Calculated properties

## hydrogen-terminated silicon (110) surface with one H atom on each topmost Si, reaction Si-H* + Si2H6 → Si-SiH3* + SiH4, 1.25 nm² periodic slab model
optB88-vdW//r2SCAN+rVV10 results
remark: r2SCAN+rVV10 missed its lab check on barriers
reaction barrier from the adsorbed state: 2.44 eV
transition-state level, with the zero of energy at the separated reactants: 2.10 eV

## SiO₂(101) surface (α-cristobalite) bearing 4.9 OH/nm² as single silanols, reaction O-AlCl2* + H2O → O-AlCl(OH)* + HCl (co-reactant's ligand exchange; following O-H* + AlCl3 → O-AlCl2* + HCl; the grafted Al is bonded to one O and one OH of the surface), 1.63 nm² simulation cell
ωB97M-V//r2SCAN+rVV10 results
remark: r2SCAN+rVV10 missed its lab check on barriers; a higher saddle may lie on the way
energy barrier measured from the adsorbed state: 1.10 eV
ΔE‡ measured from the infinitely separated reactants: 0.21 eV
energy barrier of the reverse surface reaction, from adsorbed products: 0.34 eV
overall energy barrier including desorption (largest rise from any state to a later one): 1.11 eV